Calculated properties

| crystal | space group | system | functional | remark | result | measured |
|---|---|---|---|---|---|---|
| Lu4IrCuZn2 | R-3m | - | optB88-vdW | doubtful | density of states within about 0.2 eV of the Fermi level 0.440 states/eV per atom | - |
| Bi2 In3 Sb1 | Pmm2, orthorhombic | +1% (001) biaxial strain | PBE+D3 | - | volume 30.7 Å³/atom | - |
| KLiNb2O6 | C2 | +0.8% biaxial strain in the (001) plane | DFT (PBEsol) | - | energy relative to the unstrained cell 0.912 meV/atom; mean in-plane stress, positive in tension 1.683 GPa | - |
| Ag3 Ni1 | P4/mmm, tetragonal | - | PET-OMat-S (machine-learned potential) | - | shear modulus (Hill average) 27.06 GPa; Young's modulus (Hill average) 74.76 GPa; Poisson's ratio (Hill average) 0.382; longitudinal speed of sound in a polycrystal 3.763 km/s; transverse speed of sound in a polycrystal 1.647 km/s; elastic Debye temperature 220.1 K | - |
| NaPb3 | Pm-3m | - | DFT (PBEsol) | - | lattice constant a 4.849 Å; density 9.388 g/cm³; mean distance to the nearest neighbour 3.429 Å | a = 4.884 Å (AuCu3 I type (L1_2)) |
| As1 Ga4 P3 | Amm2, orthorhombic | uniaxial strain ε = +0.75% along [100] | HSE06@PBE | - | calculated smallest direct gap 2.088 eV | - |
| Mn3 O8 V1 | Pmmm, orthorhombic | - | DFT (PBE) | - | magnetic moment 0.31 μB/atom | - |
| TaWTe4 | P-6m2 | - | DFT (PBE) | doubtful: it includes the strain energy of another functional's geometry | formation energy -0.23 eV/atom | - |
| C2 Pb1 Si2 Sn1 | P3m1, trigonal | - | rev-vdW-DF2 | - | lattice constant a 3.155 Å; lattice constant c 11.74 Å; density 6.665 g/cm³; mean distance to the nearest neighbour 2.121 Å; shortest distance from Pb to its first shell of neighbours 2.811 Å; longest distance from Pb to its first shell of neighbours 3.155 Å | - |
| RbKV2F10 | Pmc21 | - | PBE+U | - | largest spin moment on one atom 0.990 μB | - |
| Mo1 P1 | P6̄m2, hexagonal | -3% biaxial strain parallel to (101̄0), zero out-of-plane strain | PET-OMAD-S (machine-learned potential) | - | energy relative to the unstrained cell 47.55 meV/atom; mean in-plane stress, positive in tension -19.41 GPa | - |
| In2 S1 Se1 | - | freestanding sheet, strained +1.5% along both in-plane axes | optB88-vdW | doubtful | ionization potential 6.13 eV | - |
| beta-NaS | P6₃/mmc, hexagonal | +1.5% (112̄0) biaxial strain | SCAN | - | electron effective mass 0.52 m_e | - |
| Bi1 Cu1 O1 Te1 | P4/nmm, tetragonal | - | PET-OMat-S (machine-learned potential) | - | volume 20.0 Å³/atom | - |
| Si3 W2 Zr3 | P6₃/mcm, hexagonal | - | DFT (PBEsol) | - | lattice constant a 7.672 Å; lattice constant c 5.233 Å; density 9.034 g/cm³; mean distance to the nearest neighbour 2.664 Å; shortest distance from Si to its first shell of neighbours 2.679 Å; longest distance from Si to its first shell of neighbours 3.042 Å | - |
| As1 Ca1 Cd1 I1 | Pmm2, orthorhombic | uniaxial strain ε = +1% along [001] | DFT (PBEsol) | - | calculated band gap 0.99 eV | - |